Simulation summary

| formula | symmetry | theory | volume [Å^3/atom] |
|---|---|---|---|
| KBa7Bi3Se3 | R3 | r2SCAN meta-GGA | 39 |
| cubic GeAs4S8 | F-43m | r2SCAN+rVV10 | 22 |
| hexagonal CuAu6In2 | P-62m | DFT (PBEsol) | 17 |
| hexagonal Zr4InC3 | P63/mmc | r2SCAN meta-GGA | 16 |